Computed values

- Ir–acac bond scission in Ir(acac)(CO)2* yielding Ir(CO)2* + acac* on Ir(111) precovered by 15.5 Zn per nm², 1.61 nm² cell, acac: acetylacetonate: rev-vdW-DF2 (remark: this method missed its lab check on clean surfaces' barriers; DFT didn't follow the whole path) energy barrier for the surface reaction from the adsorbed initial state 0.75 eV, energy of the activated complex relative to the reactant in the gas phase -0.12 eV
- α-cristobalite SiO2(101) with 4.9 single silanols per nm², band of the antisymmetric C-H stretch of CH3 bonded to O (4 modes per cell) at the reacting site after the step O-Hf(OMe)3* → O-HfH(OMe)2* + H2C=O (earlier: Hf(OMe)4 monomer binds at O-H and loses OMe as MeOH), 1.6 nm² cell: r²SCAN+rVV10 (remark: such values missed their lab check in r2SCAN+rVV10; the product may have lower forms) lowest harmonic frequency in the band 3067 cm⁻¹, highest harmonic frequency in the band 3099 cm⁻¹
- zinc(II) selenide, Er_Zn defect, atoms exchanged with reservoirs of the pure elements: HSE06 (remark: the guest's 4f shell is frozen; not checked against measurements) defect formation energy with E_F halfway between the VBM and CBM -1.65 eV, preferred defect charge q with the electron chemical potential at mid-gap 1 e, energy of formation for net charge +1 with the electron chemical potential at the VBM -2.86 eV
- H-covered diamond(111) with one H per top C site, ordered monolayer of the alkene C6H12 (C-H* + R-CH=CH2 → C-CH2CH2R*, R = butyl), molecules packed at 4.56 per nm², 1 to a cell: r²SCAN+rVV10 on rev-vdW-DF2 geometries (remark: this kind of calculation missed its lab check; such changes were mostly too negative) surface-dipole contribution to the work function change on coating (vacuum-level step, no band bending) -0.39 eV
- fluorinated (-111)-oriented slab of monoclinic HfO2 with 18.3 × 10¹⁴ fluorine atoms per cm², ligand transfer F* + Al(CH3)3 → CH3* + AlF(CH3)2, which hands CH3 to a top Hf atom (originally bonded to 5 F and 3 O; already with 2 CH3 in place of as many F), 1.31 nm² surface cell: HSE06-D3(BJ)//r²SCAN+rVV10 (remark: r2SCAN+rVV10 missed its lab check on barriers; a higher saddle may lie on the way; a surface atom is also pulled from its site; the barrier may be largely the molecule's release from another site; the saddle covers only part of the step; the starting surface has a lower form; the surface is metastable, as it has a lower form) ΔE‡ relative to the adsorbed state 0.73 eV, E_TS − E_separated reactants -0.18 eV, reverse activation barrier relative to the adsorbed products 1.24 eV, highest overall barrier between any state and a later state, with the desorption step counted 2.19 eV
- amorphous In-Ga-Zn oxide (In:Ga:Zn = 4:1:1), O atom (bonded to 1 In, 1 Ga and 1 Zn; 3.87 Å from the defect) at interstitial H (charge -1; as a hydroxyl; nearest metals Zn at 2.4 Å, In at 2.7 Å, In at 3.1 Å, Ga at 3.1 Å and Ga at 3.2 Å): LAK on r²SCAN geometries (remark: such values missed their lab check; a learned potential made the glass; it may ionize in a larger cell; metals trap two of the electrons, and in HSE06 such forms are almost never as stable as charge +1; includes a lasting rearrangement of the glass) NQCC C_Q for ¹⁷O 5.35 MHz
- N dangling bond (backed by three Ga) near the interface of Si3N4 on GaN(1-100), depth 0.8 Å into GaN measured from interface 1, Fermi energy at the GaN VBM, H2-molecule reference: HSE06 (remark: one site in one model; not checked against measurements) formation energy in charge state +1, referenced to the H-passivated site 1.53 eV, formation energy in charge state -1, referenced to the H-passivated site 4.11 eV
- gas-phase dissociative electron attachment e⁻ + InBr3(NCMe) → InBr3⁻ + MeCN, NCMe: acetonitrile: CCSD(T)//ωB97X-D3(BJ) (remark: not checked against measurements) thermodynamic threshold (T = 0 K) -1.56 eV
- a-InGaO (In:Ga = 1:1), Ga atom (bonded to 4 O; 3.76 Å from the defect) at interstitial H (charge -1; as a hydroxyl; nearest metals Ga at 2.3 Å, In at 2.6 Å, In at 2.7 Å, Ga at 2.7 Å and Ga at 2.7 Å): r²SCAN (remark: such values missed their lab check; a learned potential made the glass; metals trap two of the electrons, and in HSE06 such forms are almost never as stable as charge +1; includes a lasting rearrangement of the glass; the sign means little, as η is near 1) ⁷¹Ga quadrupole coupling C_Q (eQV_zz/h) 10.7 MHz, η (EFG) 0.96
- P diffusion in bulk Mo: RPBE (remark: the same calculation in r2SCAN missed its lab check) substitutional P energy relative to the most stable P site there 0.00 eV, E(P_Mo + V_Mo pair) − E(most stable P state there) 2.44 eV, relative energy of the P interstitial or interstitialcy, referenced to the most stable P state there 3.55 eV
- H/Ge(100)-(2×1) (1 ML, one H per dimer atom), surface Ge atom (bonded to H and 2 Ge, and to C of the adsorbate; 0.1 Å above the adsorbate-free surface's top heavy atom) beside reacted InMe3 (split into C2H6In (on Ge) and CH3 (on Ge)), at a coverage of 0.78/nm²: PBEsol ΔSCF on r²SCAN+rVV10 geometries (remark: its lab check passed, but had no case like this; a 3p hole stands in for the 3d one; other products may be lower) BE(Ge 3d5/2) relative to E_vac of the surface prior to adsorption (single-line experimental calibration) 34.08 eV, Ge 3d5/2 BE shift from the substrate signal 0.37 eV
- amorphous oxide with a metal composition of In:Ga:Zn = 1:1:2, Zn atom (bonded to 4 O; 3.72 Å from the defect) at an O vacancy holding one H (charge -1; as H on metal; the missing O was bonded to 2 Ga and 1 Zn; nearest metals Ga at 1.5 Å, Ga at 1.7 Å, Zn at 2.1 Å, Zn at 3.2 Å and Zn at 3.4 Å): LAK on r²SCAN geometries (remark: such values missed their lab check; a learned potential made the glass; metals trap two of the electrons, and in HSE06 such forms are almost never as stable as charge +1) ⁶⁷Zn quadrupolar coupling constant C_Q -14.1 MHz